## a-InGaZnO₄ (low density, 5.53 g/cc), O atom (neighbours Ga at 1.84 Å (which has 3 O), Zn at 1.94 Å (4 O), Zn at 1.95 Å (4 O), Zn at 2.36 Å (5 O); 3.33 Å from the defect) at an O vacancy (charge 0; the missing O was bonded to 2 Ga and 3 Zn; nearest metals Zn at 1.7 Å, Ga at 1.7 Å, Ga at 2.3 Å, Zn at 2.4 Å and Zn at 2.5 Å)
r2SCAN ΔSCF results
remark: not checked against measurements; a learned potential made the glass
EB(O 1s) − ⟨EB(O 1s, defect-free film)⟩: -0.44 eV

## amorphous WO3 with 4.1 OH per nm² (a model of tungsten's native oxide), reaction O-H* + MoO2Br2 → O-MoO2Br* + HBr, 1.46 nm² cell
r2SCAN+rVV10 results
remark: one patch of a glass that a learned potential made
bond distance of the new Mo-O bond in the final state: 1.91 Å

## SiHN(CH3)2 adsorbed on Ni/Si-terminated NiSi(111)
rev-vdW-DF2 results
q_Bader(ads): -0.27 e
adsorption-induced work function change at a coverage of one adsorbate per 1.16 nm²: -0.87 eV
maximum harmonic vibrational wavenumber of the adsorbate: 3022 cm⁻¹

## c-silicon, Y interstitial (Yᵢ), charge +2, spin 1/2, about C3v symmetry, nucleus: Si with 4 Si at 2.33 to 2.54 Å and 1 Y at 2.87 Å, 2.87 Å from the atom with the most spin, mean of 3 alike
DD-PBE0 on HSE06 geometries results
Voronoi atomic spin population ρ: 0.072 electrons

## calcium palladium germanide Ca₂Pd₂Ge (space group Fdd2), r2SCAN-optimized geometry with lattice parameters c < a < b
r2SCAN + Boltzmann transport with a constant mean free path results
remark: this method missed its lab check; the mean Hall coefficient's sign depends on the scattering that is assumed; so anisotropic that a polycrystal's value can lie far from the mean
ordinary RH (B ∥ a, B → 0, 295 K): -54.1 ×10⁻¹⁰ m³/C
initial slope dρ_H/dB of the ordinary Hall resistivity for B ∥ b at 295 K (negative if electron-like): -35.5 ×10⁻¹⁰ m³/C
normal Hall coefficient at 295 K in a weak magnetic field parallel to c (negative for n-type conduction): -4.29 ×10⁻¹⁰ m³/C
orientation-averaged normal Hall coefficient at 295 K (low field, negative for n-type conduction): -31.3 ×10⁻¹⁰ m³/C

## bare Ru(0001), reaction AlCl3 → AlCl2* + Cl* (dissociative adsorption), 1.01 nm² cell
r2SCAN+rVV10 results
remark: not checked against measurements
energy of adsorption before reaction, with negative values for bound states: -2.63 eV
overall reaction energy, from the separated reactants to the product: -2.91 eV
product energy referenced to the separated reactants, at the energetically preferred site found: -2.97 eV

## carbon in-diffusion at Rh(110), carbon coverage 1.6 nm⁻², from the most favorable site on the surface to the most favorable one at most 2.15 Å beneath it
RPBE + harmonic transition-state theory on rescaled rev-vdW-DF2 geometries and vibrations results
log₁₀[k(200 °C)/s⁻¹]: 4.5
log₁₀[k(300 °C)/s⁻¹]: 6.0
log₁₀[k(400 °C)/s⁻¹]: 7.1

## OH-terminated α-cristobalite SiO₂(101), 4.9 single SiOH/nm², reaction O-SiH(NMe2)2* + H2O + H2O → O-SiH(NMe2)(OH)* + HNMe2 + H2O (co-reactant's ligand exchange; following O-H* + SiH(NMe2)3 → O-SiH(NMe2)2* + HNMe2; the grafted Si is bonded to one O of the surface), 1.63 nm² surface cell
transition-state theory on r2SCAN+rVV10 results
remark: this method missed its lab check on barriers; the products lie above the transition state
log10 of the rate constant in s⁻¹ from the adsorbed state at 100 °C: -2.4
log10 of the rate constant in s⁻¹ from the adsorbed state at 200 °C: 0.3
log10 of the rate constant in s⁻¹ from the adsorbed state at 300 °C: 2.1
log10 of the rate constant in s⁻¹ from the adsorbed state at 400 °C: 3.3

## Ti_Hf near the a-HfO₂/a-SiO₂ interface, 0.4 Å from interface 2 in a-HfO₂, coordinated by 7 O
DFT (r2SCAN) results
remark: one site in one model; not converged with the cell's size; the same calculation in HSE06 missed its lab check
Hubbard U of the defect level, U_eff, with q = -1 as the middle charge state: 1.22 eV

## SiHOH adsorbate on Mo(321)
rev-vdW-DF2 results
remark: some starts fell apart, so it may be short-lived
q_Bader(ads): -0.46 e
adsorption-induced work function change at a coverage of one adsorbate per 1.11 nm²: 0.24 eV
maximum harmonic vibrational wavenumber of the adsorbate: 3647 cm⁻¹

## a-Al₂O₃ (7.2 OH/nm²), reaction O-H* + PH3 → O-PH2* + H2, 10 Pa gas pressure, 1.11 nm² cell
transition-state theory on r2SCAN+rVV10 results
remark: this method missed its lab check on sticking probabilities; includes a surface proton's move; one patch of a glass that a learned potential made; other bonds change too; the slab has a lower form
Arrhenius activation energy at 250 °C, relative to the adsorbed state: 2.24 eV
log10 of the pre-exponential factor for the reaction from the adsorbed state in s⁻¹ at 250 °C: 10.9
log10(k/s⁻¹) from the adsorbed state at 250 °C: -10.7

## a-HfO₂ (6.7 OH/nm²), Cl atom (bonded to Ta) of intact adsorbed TaCl5, at a coverage of 0.84/nm²
HSE06 ΔSCF on r2SCAN+rVV10 geometries results
remark: not checked against measurements; one small patch, and a learned potential made the glass; a bond of the surface opens
Cl 2p3/2 core-level shift relative to Cl bonded to Ta in gas-phase TaCl₅ (heavy-atom neighbor at 2.27 Å): -2.50 eV

## elementary step CH₂C(O)CHNCH* + * → CH₂C(O)CHNC* + H* on Cu(111)
harmonic transition-state theory on RPBE//rev-vdW-DF2 results
log10 k_fwd (s⁻¹) at 200 °C: 3.6
log10 k_fwd (s⁻¹) at 300 °C: 5.2
log10 k_fwd (s⁻¹) at 400 °C: 6.4
log10 of the reverse rate constant in s⁻¹ at 300 °C, per site at unit coverages: 6.3

## acid dissociation [Cu(OH)₃(H₂O)] ⇌ [Cu(OH)₄]⁻ + H⁺ in water
PBE0-D3(BJ)/SMD//B3LYP-D4 with no outer waters and a literature proton hydration energy results
remark: the same calculation in ωB97M-V/SMD missed its lab check; the method's mean absolute error on like measurements is 4.1 log units
acid ionization constant (pK_a) at 25 °C: 4.5

## one sulfur atom incorporated in MnP-type RhSi at the rhodium lattice site 0.5 Å below the (011) surface terminated by silicon, off-site relaxation of S, indices for a cell with b < a < c
BEEF-vdW on rescaled rev-vdW-DF2 geometries results
remark: the same calculation in rev-vdW-DF2 missed its lab check on pure metals; metastable, as the impurity lies lower away from the site
S-for-Rh substitutional energy with μ(S) = E(H₂S, gas) − E(H₂, gas) and μ(Rh) = E(solid Rh) per atom: 1.17 eV
segregation energy relative to the equivalent site 3.3 Å below the surface (negative if this site is favored): -1.73 eV

## Br loss from SiBrI₃* to give SiI₃* and Br* on the Si-terminated (210) facet of TiSi (axis convention b < c < a)
harmonic transition-state theory on RPBE//rev-vdW-DF2 results
remark: an adsorbate has partly split; it probably has a faster way to split; no saddle was found on the path
log10 k_fwd (s⁻¹) at 200 °C: 10.6
log10 k_fwd (s⁻¹) at 300 °C: 11.1
log10 k_fwd (s⁻¹) at 400 °C: 11.4
log10 of the reverse rate constant in s⁻¹ at 300 °C, per site at unit coverages: 6.2